DFT results

## PbGeSi4N8 [I-4]
DFT (PBEsol) results
lowest optical phonon at the zone centre (negative if imaginary): 111.2 cm⁻¹

## Sc2AgLiSe4 [I-4]
HISS results
lowest optical phonon at the zone centre (negative if imaginary): 45.29 cm⁻¹

## GaHg2AgTe4 [I-4]
MACE-MPA-0 (machine-learned potential) results
lowest optical phonon at the zone centre (negative if imaginary): 28.38 cm⁻¹

## PtCoTi2Si2 [R3m]
PET-OMat-S (machine-learned potential) results
lowest optical phonon at the zone centre (negative if imaginary): 79.66 cm⁻¹

## Cr2LaSiGeC [P4mm]
hybrid DFT (HSE06) results
lowest optical phonon at the zone centre (negative if imaginary): 147.2 cm⁻¹

## MoMnFeGa [F-43m]
PET-OMat-S (machine-learned potential) results
lowest optical phonon at the zone centre (negative if imaginary): 138.7 cm⁻¹

## ZrPt2Si2 [I4/mmm]
SevenNet-l3i5 (machine-learned potential) results
lowest optical phonon at the zone centre (negative if imaginary): 26.00 cm⁻¹

## C2H2N6O4 [P21/c], at 4 GPa
r²SCAN+D3(BJ) results
lowest optical phonon at the zone centre (negative if imaginary): 49.60 cm⁻¹

## BiNa3As6Se12 [P-3]
PET-OMat-S (machine-learned potential) results
lowest optical phonon at the zone centre (negative if imaginary): 11.80 cm⁻¹

## CaLuSi2 [Amm2]
DFT (PBEsol) results
lowest optical phonon at the zone centre (negative if imaginary): 138.6 cm⁻¹

## Al3PAs2 [I-4m2]
DFT (PBEsol) results
lowest optical phonon at the zone centre (negative if imaginary): 88.22 cm⁻¹
mean electronic relative permittivity: 9.150
long-wavelength refractive index (mean over directions): 3.025

## Ni4ZrHf2Si4 [Immm]
DFT (PBEsol) results
lowest optical phonon at the zone centre (negative if imaginary): 95.73 cm⁻¹

## Cu3Li4 [I4/mmm]
PET-OMat-S (machine-learned potential) results
lowest optical phonon at the zone centre (negative if imaginary): 37.96 cm⁻¹

## Mo5Ni [Cmmm]
SevenNet-l3i5 (machine-learned potential) results
lowest optical phonon at the zone centre (negative if imaginary): 88.57 cm⁻¹

## C2N4O4S3 [C2/c], at 1.5 GPa
rVV10 results
lowest optical phonon at the zone centre (negative if imaginary): 48.60 cm⁻¹

## Fe3Pt4Al [Pmmm]
DFT (LDA) results
lowest optical phonon at the zone centre (negative if imaginary): 55.26 cm⁻¹

## HgTiS2 [R-3m]
PET-OMAD-S (machine-learned potential) results
lowest optical phonon at the zone centre (negative if imaginary): 16.86 cm⁻¹

## NbYBa2O6 [Fm-3m], +2.4% biaxial strain in the (001) plane
DFT (PBEsol) results
lowest optical phonon at the zone centre (negative if imaginary): -100.4 cm⁻¹

## Ga3NBi2 [P4/mmm]
hybrid DFT (HSE06) results
lowest optical phonon at the zone centre (negative if imaginary): -317.9 cm⁻¹

## Ga2In2BAs5 [R3m]
MACE-MPA-0 (machine-learned potential) results
lowest optical phonon at the zone centre (negative if imaginary): 31.68 cm⁻¹

## Mg2BeCd3Se6 [P3m1]
DFT (PBEsol) results
lowest optical phonon at the zone centre (negative if imaginary): 24.53 cm⁻¹

## Cd5Mg5SrBa [Pmmm]
PET-OMat-S (machine-learned potential) results
lowest optical phonon at the zone centre (negative if imaginary): 30.58 cm⁻¹

## RuLaCs2O6 [Fm-3m]
MACE-MPA-0 (machine-learned potential) results
lowest optical phonon at the zone centre (negative if imaginary): 87.32 cm⁻¹

## Co4Zr3Ge2Si2 [Immm]
DFT (PBEsol) results
lowest optical phonon at the zone centre (negative if imaginary): 114.1 cm⁻¹

## FeHfScGe2 [C2/m]
MACE-MPA-0 (machine-learned potential) results
lowest optical phonon at the zone centre (negative if imaginary): 62.95 cm⁻¹

## Mg3Cd3Se2Te4 [Cm]
MACE-MPA-0 (machine-learned potential) results
lowest optical phonon at the zone centre (negative if imaginary): 32.56 cm⁻¹

## PtBaSi3 [I4mm], -3% biaxial strain in the (001) plane
PET-OMAD-S (machine-learned potential) results
lowest optical phonon at the zone centre (negative if imaginary): 119.8 cm⁻¹

## Ni9PtPd2 [P4/mmm]
EAM (force field) results
lowest optical phonon at the zone centre (negative if imaginary): 81.12 cm⁻¹

## AuPtAs2 [P-3m1]
PET-OMat-S (machine-learned potential) results
lowest optical phonon at the zone centre (negative if imaginary): 18.75 cm⁻¹

## Co2FeGe4 [C2/m]
MACE-MPA-0 (machine-learned potential) results
lowest optical phonon at the zone centre (negative if imaginary): 109.6 cm⁻¹

## Cr7Ru [I4/mmm]
MACE-MPA-0 (machine-learned potential) results
lowest optical phonon at the zone centre (negative if imaginary): 144.3 cm⁻¹

## Ga2Ir2ScSr [P-3m1]
SevenNet-l3i5 (machine-learned potential) results
lowest optical phonon at the zone centre (negative if imaginary): 61.27 cm⁻¹